First-principles data

Compound  Space group  Method  Mean distance from Ga to its 4 nearest neighbours [Å]
In₄AlGaP₂Sb₄  P1  r2SCAN  2.588